Crystal	Space group	Method	Calculated band gap [eV]
orthorhombic NaAl₅Ti₂O₁₂	#55	HSE06	4.50
Ba2HgI6	P21/c	HSE06	2.61